DFT results

We ran r²SCAN+rVV10 on Ac2C2I [C2/c, monoclinic] and found that its DOS(EF) is 0.34 per eV per atom.
When IrZrHf2 [P4/mmm, tetragonal] is calculated with r2SCAN meta-GGA, the DOS(EF) is 0.80 per eV per atom.